At the r²SCAN+rVV10 with HSE06 band edges level, orthorhombic GeAsSe(001)/cubic AlSb(110) shows an Ev(film) - Ev(substrate) of -1.23 eV and an Ec(film) - Ec(substrate) of -0.507 eV.
At the r²SCAN+rVV10 level, P-6m2 NbN(10-10) on F-43m InSb(100) shows a shortest film–substrate distance of 2.25 angstrom and an interfacial dipole shift of 1.63 eV.